Crystal & Symmetry & System & Method & Remark & Change in rigid work of separation per Ir atom relative to the pure crystal [eV] & Ideal cleavage strength (rigid separation, estimated at the opening where the r2SCAN stress peaks) [GPa] & Relative shift of the maximum traction from the pure-crystal value, estimated at the opening of maximum traction in r2SCAN [%] \\
\hline
cobalt disilicide & Fm-3m & cleavage along a (111) plane doped with Ir at Co sites, fluorite-type structure, 2.05 Ir per nm² or 1 per 4 primitive cells of the plane, neutral cell, cut between atomic planes 1.53 Å apart, with Si outermost on both sides & r2SCAN+rVV10 on r2SCAN geometries & not checked against measurements & -0.46 & 30.3 & -4.8 \\